First-principles data

harmonic transition-state theory on RPBE//rev-vdW-DF2 predicts that the surface reaction SiH(CH3)3_ads → SiH(CH3)2_ads + CH3_ads on Mo(110) with an O precoverage of 10.7 × 10¹⁴ atoms/cm² (cell cross-section 1.12 nm^2) (remark: the layer has a lower arrangement that the search missed; a lower path, on which other bonds change too, may exist; may be too fast, as any rise to the separated fragments isn't counted; further bonds break past the saddle) has a base-10 logarithm of the forward reaction rate constant in s⁻¹ at 200 °C of -12.6, a base-10 logarithm of the forward reaction rate constant in s⁻¹ at 300 °C of -8.4, a base-10 logarithm of the forward reaction rate constant in s⁻¹ at 400 °C of -5.4 and a log10(reaction probability per collision from the gas) at 300 °C, site blocking by the layer ignored of -24.3.
harmonic transition-state theory on rev-vdW-DF2 predicts that Si3H8* → SiH3SiH2* + SiH3* on silicon-terminated C54-TiSi2(111) with 10.3 preadsorbed CH3/nm² (cell cross-section 1.36 nm^2) (remark: this method missed its lab check on clean surfaces' barriers; the surface itself rearranges; it may split as it lands; the layer has a lower arrangement that the search missed; may include a further rebuilding of the surface; only an estimate, as no saddle converged) has a base-10 logarithm of the forward reaction rate constant in s⁻¹ at 200 °C of -17.9, a base-10 logarithm of the forward reaction rate constant in s⁻¹ at 300 °C of -12.5 and a base-10 logarithm of the forward reaction rate constant in s⁻¹ at 400 °C of -8.7.
harmonic transition-state theory on RPBE//rev-vdW-DF2 gives the reaction NH3* + F* → NH2* + HF* on the Rh(100) surface (remark: a lower minimum lies just before the saddle) a 200 °C forward rate constant per site at unit coverages, log10(k/s⁻¹) of 5.8, a 300 °C forward rate constant per site at unit coverages, log10(k/s⁻¹) of 6.8 and a 400 °C forward rate constant per site at unit coverages, log10(k/s⁻¹) of 7.5.
harmonic transition-state theory on rev-vdW-DF2 gives H atom transfer from adsorbed CH3OH to the Al-terminated Ni2Al3(10-11) surface, leaving CH2OH* (remark: this method missed its lab check on barriers) a base-10 logarithm of the forward reaction rate constant in s⁻¹ at 200 °C of -1.0, a base-10 logarithm of the forward reaction rate constant in s⁻¹ at 300 °C of 1.2, a base-10 logarithm of the forward reaction rate constant in s⁻¹ at 400 °C of 2.7, a log10 of the reverse rate coefficient in s⁻¹ per surface site at 300 °C, for unit coverages of the reacting species of -3.4 and a log10 of the reactive sticking coefficient at 300 °C of -7.2.
harmonic transition-state theory on r2SCAN+rVV10//rev-vdW-DF2 gives the surface reaction IrCl(CO)3_ads → IrCl(CO)2_ads + CO_ads on Ir(111) with an Al precoverage of 11.6 × 10¹⁴ atoms/cm² (cell cross-section 1.03 nm^2) (remark: the same calculation in rev-vdW-DF2 missed its lab check on clean surfaces' barriers; the surface itself rearranges; an adsorbed state may be short-lived; it may split as it lands; the search may have missed a lower arrangement of the layer; the path may rise further; only an estimate, as no saddle converged; may be too fast, as any rise to the separated fragments isn't counted; further bonds break past the saddle) a base-10 logarithm of the forward reaction rate constant in s⁻¹ at 200 °C of -11.7, a base-10 logarithm of the forward reaction rate constant in s⁻¹ at 300 °C of -7.5 and a base-10 logarithm of the forward reaction rate constant in s⁻¹ at 400 °C of -4.5.
harmonic transition-state theory on optB88-vdW//rev-vdW-DF2 gives (CH3)2NNH2* → CH3N(CH2)NH2* + H* on Cp-precovered Ru(0001) (1.9 Cp/nm²) (cell cross-section 1.59 nm^2) (remark: the same calculation in rev-vdW-DF2 missed its lab check on clean surfaces' barriers; may be too fast, as any rise to the separated fragments isn't counted) a base-10 logarithm of the forward reaction rate constant in s⁻¹ at 200 °C of 5.8, a base-10 logarithm of the forward reaction rate constant in s⁻¹ at 300 °C of 7.0 and a base-10 logarithm of the forward reaction rate constant in s⁻¹ at 400 °C of 7.8.
harmonic transition-state theory on optB88-vdW//rev-vdW-DF2 gives the reaction HI* → H* + I* on Al/Cu-terminated η2-CuAl(001) (axes b < c < a) (remark: the same calculation in rev-vdW-DF2 missed its lab check on barriers; the saddle is mainly another motion than the bond's breaking) a base-10 logarithm of the forward reaction rate constant in s⁻¹ at 200 °C of 11.9, a base-10 logarithm of the forward reaction rate constant in s⁻¹ at 300 °C of 12.0, a base-10 logarithm of the forward reaction rate constant in s⁻¹ at 400 °C of 12.1, a log10 of the reverse rate coefficient in s⁻¹ per surface site at 300 °C, for unit coverages of the reacting species of -3.5 and a log10 of the reactive sticking coefficient at 300 °C of -0.1.
harmonic transition-state theory on r2SCAN+rVV10//rev-vdW-DF2 gives the reaction Mo((CH3)3CN)2(N(CH3)2)2* + H* → Mo((CH3)3CN)2(N(CH3)2)* + HN(CH3)2* on Mo/Si-terminated tetragonal MoSi2(110) (remark: the same calculation in rev-vdW-DF2 missed its lab check on barriers) a 200 °C forward rate constant per site at unit coverages, log10(k/s⁻¹) of 3.2, a 300 °C forward rate constant per site at unit coverages, log10(k/s⁻¹) of 5.2, a 400 °C forward rate constant per site at unit coverages, log10(k/s⁻¹) of 6.5 and a log10 of the reverse rate coefficient in s⁻¹ per surface site at 300 °C, for unit coverages of the reacting species of -7.2.
harmonic transition-state theory on rev-vdW-DF2 predicts that the reaction Al(CH3)3Cl* + ZrCl3* → Al(CH3)2Cl* + Zr(CH3)Cl3* on Al-terminated D023-ZrAl3(110) (remark: this method missed its lab check on barriers; the path's real top is probably higher; only an estimate, as no saddle converged) has a 200 °C forward rate constant per site at unit coverages, log10(k/s⁻¹) of 11.0, a 300 °C forward rate constant per site at unit coverages, log10(k/s⁻¹) of 11.3, a 400 °C forward rate constant per site at unit coverages, log10(k/s⁻¹) of 11.4 and a log10 of the reverse rate coefficient in s⁻¹ per surface site at 300 °C, for unit coverages of the reacting species of 2.8.
harmonic transition-state theory on optB88-vdW//rev-vdW-DF2 gives the reaction Si2Cl6* → 2 SiCl3* on Co/Si-terminated CoSi(100) precovered with 2.6 CH2CHCH2 per nm² (cell cross-section 1.17 nm^2) (remark: the same calculation in rev-vdW-DF2 missed its lab check on clean surfaces' barriers; it may split as it lands; may be too fast, as any rise to the separated fragments isn't counted) a base-10 logarithm of the forward reaction rate constant in s⁻¹ at 200 °C of -2.5, a base-10 logarithm of the forward reaction rate constant in s⁻¹ at 300 °C of 0.2 and a base-10 logarithm of the forward reaction rate constant in s⁻¹ at 400 °C of 2.1.
harmonic transition-state theory on optB88-vdW//rev-vdW-DF2 predicts that the reaction Hf(CH3O)(MeCp)* → Hf(MeCp)* + CH3O* on Hf/N-terminated HfN(100) (remark: the same calculation in rev-vdW-DF2 missed its lab check on barriers) has a base-10 logarithm of the forward reaction rate constant in s⁻¹ at 200 °C of -4.8, a base-10 logarithm of the forward reaction rate constant in s⁻¹ at 300 °C of -1.7, a base-10 logarithm of the forward reaction rate constant in s⁻¹ at 400 °C of 0.4 and a log10 of the reverse rate coefficient in s⁻¹ per surface site at 300 °C, for unit coverages of the reacting species of 6.1.
harmonic transition-state theory on optB88-vdW//rev-vdW-DF2 predicts that AlH(CH3)I* → Al(CH3)I* + H* on Al/Cu-terminated θ-CuAl2(101) (remark: the same calculation in rev-vdW-DF2 missed its lab check on barriers) has a base-10 logarithm of the forward reaction rate constant in s⁻¹ at 200 °C of 11.5, a base-10 logarithm of the forward reaction rate constant in s⁻¹ at 300 °C of 11.9, a base-10 logarithm of the forward reaction rate constant in s⁻¹ at 400 °C of 12.1, a log10 of the reverse rate coefficient in s⁻¹ per surface site at 300 °C, for unit coverages of the reacting species of 10.7 and a log10 of the reactive sticking coefficient at 300 °C of 0.0.